## NaBiTe₂ (Fdd2)
MACE-MPA-0 (machine-learned potential) results
lowest optical phonon frequency at Γ (imaginary shown as negative): 29.84 cm^-1

## KScZr₂O₆ (Amm2)
r2SCAN meta-GGA results
calculated direct band gap: 4.181 eV